We ran r2SCAN on Ge2As2S7 [P-1] and found that its atomic volume is 28.4 Å³/atom. We ran r2SCAN on MgNiRhAl5 [P31m] (spin-orbit: if heavy) and found that its 300 K resistivity of 8-nm-wide square nanowires from r2SCAN, corrected for spin-orbit interaction where applicable is 58.6 μΩ-cm. We ran full matrix elements in PBEsol, on HSE06's bands on FeOCl-type titanium nitride bromide (carriers: electrons) and found that its electron mobility calculated with full electron–phonon matrix elements is 74 cm²/Vs. We ran HSE06 on Cu2SrSiTe4 [I-42m, no. 121] and found that its calculated Eg^dir is 1.13 eV, its ρ_calc is 5.30 g/cm³ and its formation energy ΔEcp relative to the most competing phases is 65 meV atom⁻¹. We ran PBEsol on the (110) surface of Y6Al2O [Fm-3m] (remark: perhaps lowered by a distortion) and found that its γ_surf is 1.29 J m-2. When Li2CoFeO4 [R-3m] (wavelength: 193) is calculated with HSE06, the n(193 nm, HSE06) is 2.12 and the birefringence Δn (λ = 193 nm, HSE06 bands) is 0.009. We ran r2SCAN+rVV10 on Hf2OS3 [Pnma, no. 62] and found that its atomic volume is 18.7 Å³/atom. When the (111) surface of PdF2 [Pa-3] is calculated with r2SCAN, the VBM depth below vacuum is 6.73 eV. When BaNaI2Br [Pnma, no. 62] (temperature: 300) is calculated with Boltzmann equation in PET-MAD, on a structure that the potential relaxed and DFT didn't, the isotropic average of the lattice thermal conductivity κl at 300 K from MLP-based BTE calculations is 0.55 W m-1 K-1, the highest principal lattice thermal conductivity at 300 K from the Peierls–Boltzmann equation with a machine-learned force field is 0.60 W m-1 K-1, the lowest directional lattice thermal conductivity at 300 K from the Boltzmann transport equation with a machine-learning interatomic potential is 0.48 W m-1 K-1, the MLIP-based Boltzmann-transport lattice thermal conductivity anisotropy (highest/lowest direction) at 300 K is 1.26, the directionally averaged lattice thermal conductivity κL of the isotopically pure crystal at 300 K from the phonon BTE with an ML potential is 0.55 W m-1 K-1 and the average phonon linewidth as a percentage of frequency at 300 K from a BTE calculation with a machine learning potential (MLP) is 4.70 %. When FeTlO2 [P2_12_12_1, no. 19] is calculated with r2SCAN+U, the elastic shear modulus is 21 GPa and the Young's modulus of elasticity is 55 GPa. When CdGeS [Imm2, no. 44] is calculated with evGW0 from r2SCAN, the lowest direct quasiparticle bandgap at the evGW₀ level is 0.89 eV. When Zr3MgN4 [Pm-3m, no. 221] is calculated with r2SCAN, the electrical resistivity at 300 K is 16.8 μΩ-cm.